Calculations on In₃AlSb₂As₂ (Pmm2, no. 25) with LAK (remark: doubtful: it includes the strain energy of another functional's geometry) yield a mixing energy relative to In₃AlSb₄ and In₃AlAs₄ in the Pmm2 structure of 34.90 meV/atom.